First-principles data

Mo4 Sc3 (I4/mmm), (100) facet, 6.3 Å slab by GGA-PBEsol → density of electronic states g(E) within roughly 0.2 eV on either side of the Fermi level 1.669 states/eV per atom